With DFT (r2SCAN), we obtain for an O atom (bonded to 1 In, 2 Ga and 1 Zn; 2.74 Å from the defect) at an O vacancy (charge 0; the missing O was bonded to 1 In, 1 Ga and 2 Zn; nearest metals Ga at 1.6 Å, Zn at 1.9 Å, Zn at 2.5 Å, In at 2.5 Å and Ga at 3.5 Å) in a-InGaZnO4 obtained at a quenching rate of 3 K ps⁻¹ (remark: not checked against measurements; a learned potential made the glass; with the core hole its sign may differ) an O 1s binding energy shift in the initial-state approximation, relative to the O mean in the pristine film of 0.25 eV and an initial-state chemical shift of the O 1s XPS binding energy from the same atom's defect-free value of -0.09 eV.
Calculations on an O atom (bonded to 3 In and 1 Zn; 2.91 Å from the defect) at an O vacancy holding two H (charge 0; as two H on metals; the missing O was bonded to 1 In and 3 Zn; nearest metals Zn at 1.9 Å, Zn at 2.1 Å, Zn at 2.2 Å, In at 2.3 Å and Zn at 3.0 Å) in amorphous InZnO_x (In/Zn = 1/3) with DFT (r2SCAN) (remark: not checked against measurements; a learned potential made the glass; with the core hole its sign may differ) yield an O 1s binding energy shift in the initial-state approximation, relative to the O mean in the pristine film of 0.06 eV and an initial-state chemical shift of the O 1s XPS binding energy from the same atom's defect-free value of 0.01 eV.